{"formula": "InPd9Fe2", "sg": "P4/mmm, #123", "xc": "r2SCAN", "nearest neighbours (Fe–Pd) [Å]": 2.69, "nearest neighbours (Pd–Pd) [Å]": 2.72, "nearest neighbours (Pd–In) [Å]": 2.77}
{"formula": "AgLaSbO", "sg": "P4/nmm, #129", "xc": "r2SCAN", "nearest neighbours (La–O) [Å]": 2.39, "nearest neighbours (Ag–Sb) [Å]": 2.83}
{"formula": "InZn4Au5", "sg": "P4/mmm, #123", "xc": "r2SCAN", "nearest neighbours (Au–Zn) [Å]": 2.73, "nearest neighbours (Au–In) [Å]": 2.99}
{"formula": "AgLa4O7", "sg": "C2/m, #12", "xc": "r2SCAN", "nearest neighbours (Ag–O) [Å]": 2.09, "nearest neighbours (La–O) [Å]": 2.32}